Computed values

| crystal | symmetry | case | functional | result |
|---|---|---|---|---|
| hexagonal MoNi₅ | P-62m | - | PET-OMat-S (machine-learned potential) | lowest optical-branch frequency at the BZ center (negative for an imaginary mode) 148.4 cm⁻¹ |
| trigonal ZrPt₂SSe₅ | P3m1 | +2.25% uniaxial strain along [0001] | r²SCAN+D3(BJ) | lowest optical-branch frequency at the BZ center (negative for an imaginary mode) 21.81 cm⁻¹ |
| rhombohedral CsBa₂O₆At | R-3 | on the lattice of RbBa2O6At | HISS | lowest optical-branch frequency at the BZ center (negative for an imaginary mode) 74.93 cm⁻¹ |
| orthorhombic ZnMg₃SeTe₃ | Pmm2 | - | r2SCAN | lowest optical-branch frequency at the BZ center (negative for an imaginary mode) 47.00 cm⁻¹; average ε_∞ 5.403; orientationally averaged refractive index in the long-wavelength limit 2.324 |
| hexagonal Ca₂Cu₂BiAs | P-6m2 | - | HSE06 | lowest optical-branch frequency at the BZ center (negative for an imaginary mode) 29.18 cm⁻¹ |
| monoclinic silver plumbite | C2/c | -2.4% biaxial strain in the (010) plane | PBEsol | lowest optical-branch frequency at the BZ center (negative for an imaginary mode) 33.71 cm⁻¹; average ε_∞ 8.335; orientationally averaged refractive index in the long-wavelength limit 2.887 |
| hexagonal LaTeF | P6₃/mmc | - | PET-MAD-S 1.6 (machine-learned potential) | lowest optical-branch frequency at the BZ center (negative for an imaginary mode) 69.76 cm⁻¹; isotropic average of the lattice thermal conductivity tensor at 300 K 4.536 W/m-K; phonon thermal conductivity perpendicular to the c-axis at 300 K 4.562 W/m-K; c-axis phonon thermal conductivity κ_ph at T = 300 K 4.485 W/m-K; average lattice thermal conductivity of the isotopically pure crystal at 300 K 4.626 W/m-K |
| orthorhombic ordered Si₀.₅Ge₀.₁₂₅Sn₀.₃₇₅ | Pmm2 | at 1 GPa | PET-OMAD-S (machine-learned potential) | lowest optical-branch frequency at the BZ center (negative for an imaginary mode) 52.55 cm⁻¹ |
| triclinic CuAgZnSiSTe₃ | P1 | +1.6% biaxial strain in the (001) plane, other dimensions held | MACE-MPA-0 (machine-learned potential) | lowest optical-branch frequency at the BZ center (negative for an imaginary mode) 45.06 cm⁻¹ |
| cubic RbYRuH₆ | F-43m | - | N12 | lowest optical-branch frequency at the BZ center (negative for an imaginary mode) 60.90 cm⁻¹; average ε_∞ 5.369; orientationally averaged refractive index in the long-wavelength limit 2.317; birefringence (n_e − n_o) 0.000 |
| Ta2NbWRu2 | Cmmm | +3% uniaxial strain along [001] | HSE06 | lowest optical-branch frequency at the BZ center (negative for an imaginary mode) 98.30 cm⁻¹ |
| tetragonal WPt₂Cu | P4/mmm | +0.75% biaxial strain in the (100) plane | r2SCAN | lowest optical-branch frequency at the BZ center (negative for an imaginary mode) 95.70 cm⁻¹ |
| monoclinic Li₂Al₂Se₃Te | C2 | - | PBEsol | lowest optical-branch frequency at the BZ center (negative for an imaginary mode) 64.00 cm⁻¹; average ε_∞ 5.479; orientationally averaged refractive index in the long-wavelength limit 2.341 |
| Ti5Pd | Cmmm | - | EAM (force field) | lowest optical-branch frequency at the BZ center (negative for an imaginary mode) 22.84 cm⁻¹ |
| rhombohedral Y₂ZnPt₃ | R-3m | - | PET-OMat-S (machine-learned potential) | lowest optical-branch frequency at the BZ center (negative for an imaginary mode) 43.32 cm⁻¹ |
| tetragonal Al₃PAs₂ | I-4m2 | at 3 GPa | r2SCAN | lowest optical-branch frequency at the BZ center (negative for an imaginary mode) 96.83 cm⁻¹; isotropic average of the lattice thermal conductivity tensor at 300 K 61.44 W/m-K; phonon thermal conductivity perpendicular to the c-axis at 300 K 66.83 W/m-K; average lattice thermal conductivity of the isotopically pure crystal at 300 K 61.44 W/m-K |